First-principles data

With SCAN+rVV10, we obtain for Sb2SnSe5 in P1 (biaxially strained by -1.6% in the (001) plane) an energy relative to the unstrained structure of 1.150 meV/atom and a mean in-plane stress (negative in compression) of -0.339 GPa.